orthorhombic ordered Sc0.5Al0.5N [Pmc2_1] / DFT-PBEsol (remark: doubtful) / cell length a: 3.397 Å / unit cell dimension b: 6.101 Å / cell parameter along the c axis: 4.519 Å / mean bond length at the Al site for 4-fold coordination: 1.940 Å
orthorhombic In5GaP3As3 [Pmm2], point defect Ge_P (site 3 of 3), 1 in 6 / DFT (r2SCAN) / cell length a: 4.156 Å / unit cell dimension b: 4.197 Å / cell parameter along the c axis: 18.14 Å / average distance from the dopant site to its 4 nearest neighbors: 2.612 Å / volume change per atom: 0.966 %
Mn3Ga [P21/m], Pb substituting for Ga, 1 in 8 / DFT-PBEsol (remark: doubtful) / cell length a: 5.079 Å / unit cell dimension b: 4.170 Å / cell parameter along the c axis: 5.247 Å / average distance from the dopant site to its 12 nearest neighbors: 2.689 Å / volume change per atom: 3.199 %
rhombohedral PbSnS2 [R-3m], point defect Cu_Sn, 12.5% Cu / DFT (r2SCAN) / cell length a: 4.172 Å / cell parameter along the c axis: 40.57 Å / average distance from the dopant site to its 6 nearest neighbors: 2.671 Å / volume change per atom: -0.425 %
cubic Fe13Ge3 [Pm-3m], point defect Mn_Ge, 1 in 6 / DFT-PBEsol / cell length a: 5.618 Å / average distance from the dopant site to its 8 nearest neighbors: 2.398 Å / volume change per atom: -0.471 %
rhombohedral Zr8ZnO9 [R3], far pair / DFT (r2SCAN) / cell length a: 9.141 Å / cell parameter along the c axis: 19.17 Å / shortest Zn–Zn distance: 5.278 Å
orthorhombic Ba2AgIn7 [C222], point defect Mg_In (site 1 of 5), 1 in 21 / DFT (r2SCAN) / cell length a: 6.955 Å / unit cell dimension b: 6.965 Å / cell parameter along the c axis: 12.09 Å / average distance from the dopant site to its 4 nearest neighbors: 2.863 Å / volume change per atom: -0.107 %
monoclinic Fe3Pt4PdNi4 [Pm] / DFT (r2SCAN) / cell length a: 5.253 Å / unit cell dimension b: 3.800 Å / cell parameter along the c axis: 8.204 Å
monoclinic WAlO4 [C2/m], point defect Hf_Al, 1 in 6 / DFT (r2SCAN) / cell length a: 9.179 Å / cell parameter along the c axis: 4.576 Å / average distance from the dopant site to its 6 nearest neighbors: 2.059 Å
CoPt3 [Pm-3m], Bi substituting for Pt, 1 in 24 / DFT-PBEsol / cell length a: 3.855 Å / average distance from the dopant site to its 12 nearest neighbors: 2.789 Å / volume change per atom: 1.947 %
orthorhombic silver sulfide [Cmcm], point defect Hg_Ag (6-fold site), 1 in 16 / DFT-PBEsol / cell length a: 4.532 Å / unit cell dimension b: 7.118 Å / cell parameter along the c axis: 7.437 Å / average distance from the dopant site to its 2 nearest neighbors: 2.810 Å / volume change per atom: 2.508 %
In2Ga4P3Sb3 [P3m1], Al substituting for Ga (next to 3 P and 1 Sb), 25% Al / DFT (r2SCAN) / cell length a: 4.196 Å / cell parameter along the c axis: 20.72 Å / average distance from the dopant site to its 4 nearest neighbors: 2.545 Å / volume change per atom: -0.078 %
cubic YAuAgAl [F-43m] / DFT (r2SCAN) / cell length a: 6.785 Å
MgCd4S3Te2 [Cm] / hybrid DFT (HSE06) / cell length a: 7.498 Å / unit cell dimension b: 4.329 Å / cell parameter along the c axis: 17.95 Å / calculated density: 4.750 g cm⁻³ / mean nearest-neighbour (NN) spacing: 2.612 Å / mean bond length at the Te site for 4-fold coordination: 2.762 Å
cubic pyrochlore calcium pyrotantalate, point defect Pt_Ta, 1 in 8 / DFT (r2SCAN) / cell length a: 10.41 Å / average distance from the dopant site to its 6 nearest neighbors: 1.987 Å / volume change per atom: -0.729 %
tetragonal tungsten trioxide [P-42_1m], point defect Au_W, 1 in 8 / DFT (r2SCAN) / cell length a: 7.586 Å / cell parameter along the c axis: 3.849 Å / average distance from the dopant site to its 6 nearest neighbors: 1.948 Å / volume change per atom: -0.707 %
tetragonal Hf5CoZn4 [P4/mmm] / DFT (r2SCAN) / cell length a: 3.237 Å / cell parameter along the c axis: 16.37 Å / calculated density: 11.74 g cm⁻³ / mean nearest-neighbour (NN) spacing: 2.802 Å / minimum atomic pair distance r_min: 2.739 Å
indium vanadate-V, point defect Hg_In, 1 in 4 / DFT (r2SCAN) / cell length a: 4.766 Å / unit cell dimension b: 5.690 Å / cell parameter along the c axis: 4.966 Å / average distance from the dopant site to its 6 nearest neighbors: 2.274 Å / volume change per atom: 2.120 %
tetragonal HfZr3NbN5 [I4mm], point defect F_N (next to 4 Hf, 1 Nb and 1 Zr), 1 in 25 / DFT (r2SCAN) / cell length a: 3.220 Å / cell parameter along the c axis: 22.81 Å / average distance from the dopant site to its 6 nearest neighbors: 2.453 Å / volume change per atom: 0.877 %
monoclinic Hg3Zn12S3AsSe11 [Cm] / DFT (r2SCAN) / cell length a: 6.944 Å / unit cell dimension b: 12.03 Å / cell parameter along the c axis: 16.86 Å
monoclinic Bi3SbSe2Te4 [Cm] / HSE06+D3 / cell length a: 7.397 Å / unit cell dimension b: 4.267 Å / cell parameter along the c axis: 20.43 Å / calculated density: 7.351 g cm⁻³ / mean nearest-neighbour (NN) spacing: 2.985 Å / mean bond length at the Bi site for 6-fold coordination: 3.072 Å
orthorhombic Hf2Zn3Ga [Fmmm] / DFT (r2SCAN) / cell length a: 6.323 Å / unit cell dimension b: 8.512 Å / cell parameter along the c axis: 14.74 Å
triclinic Au3Sn2Sb2 [P-1] / DFT-PBEsol / cell length a: 4.359 Å / unit cell dimension b: 6.728 Å / cell parameter along the c axis: 6.803 Å / calculated density: 10.69 g cm⁻³ / mean nearest-neighbour (NN) spacing: 2.738 Å / mean bond length at the Au site for 7-fold coordination: 2.833 Å
monoclinic Rh3Ni2CuAl6 [C2/m], point defect Pd_Rh (site 1 of 2), 1 in 9 / DFT (r2SCAN) / cell length a: 8.351 Å / unit cell dimension b: 5.887 Å / cell parameter along the c axis: 6.599 Å / average distance from the dopant site to its 8 nearest neighbors: 2.570 Å / volume change per atom: 0.403 %